glassy GeS (atomic ratio Ge:S = 30:70)
functional: r2SCAN+D3
remark: a learned potential made the glass
formation energy: -0.249 eV/atom

glassy silicon tantalum oxide (Ta/(Si+Ta) = 0.19)
functional: r²SCAN
remark: a learned potential made the glass
formation energy: -2.915 eV/atom